DFT results

ordered Sn$_{0.25}$Ge$_{0.75}$ (P3m1, No. 156)
functional: PBEsol+SOC
density of states within about 0.2 eV of the Fermi energy: 0.097 states/eV per atom

CsAgF$_{3}$ (I4/mcm, No. 140), +1.6% biaxial strain in the (001) plane
functional: PBEsol
density of states within about 0.2 eV of the Fermi energy: 0.217 states/eV per atom
energy difference ΔE with respect to the unstrained lattice: 1.146 meV per atom
mean in-plane normal stress in the tension-positive convention: 0.706 GPa

La2MnCoSi2 (P-4m2), -1% biaxial strain in the (001) plane
functional: PW91
density of states within about 0.2 eV of the Fermi energy: 0.879 states/eV per atom
spin polarization near the Fermi level: -54.22 %
largest atomic spin magnetic moment: 1.470 Bohr magnetons

MoPdSi (F$\bar{4}$3m, No. 216)
functional: PBEsol
density of states within about 0.2 eV of the Fermi energy: 0.958 states/eV per atom
average electron speed at the Fermi level: 2.034 10⁵ m/s
spin polarization near the Fermi level: 33.95 %
largest atomic spin magnetic moment: 1.232 Bohr magnetons